EuLaZn3In (space group P3m1) by HSE06 -> lowest optical phonon at the zone centre (negative if imaginary) 56.95 cm⁻¹
ordered Rb0.5K1.5NaSb (space group P3m1) by r²SCAN -> hole mass (harmonic mean over directions) 0.765 m_e
Ni2B (space group I4/mcm), +2.4% uniaxial strain along [001], other dimensions held by HISS -> calculated band gap 0.0 eV [experiment: unstrained Ni2B (I4/mcm): band gap = 0 eV (metallic, no gap)]
ordered MgAl1.5In1.5 (space group C222) by HSE12 -> calculated band gap 0.0 eV
Cu3Sb (space group I4/mmm) by r²SCAN+rVV10 -> volume 14 Å³/atom
HfScB4 (space group P6/mmm) by PET-OMAD-S (machine-learned potential) (remark: without LO-TO splitting) -> highest zone-center phonon 784 cm-1
SrCdSi (space group P63/mmc) by HSE06 -> lowest optical phonon at the zone centre (negative if imaginary) 70.53 cm⁻¹
HfS2 (space group Pca21) by r²SCAN -> volume 20 Å³/atom
Ge3N2O3 (space group Cmcm) by HSE06 -> elastic Debye temperature 569.5 K
CdSnPAs (space group I212121) by r²SCAN -> electron effective mass 0.03 m_e
TaMoPt2 (space group Cmmm) by HSE06 (remark: doubtful: it includes the strain energy of another functional's geometry) -> formation energy -0.6 eV/atom
BeZn3Te4 (space group P-4m2), under biaxial strain of +2.4% in the (100) plane, other dimensions fixed by r²SCAN+D3(BJ)-ATM -> calculated band gap 1.9 eV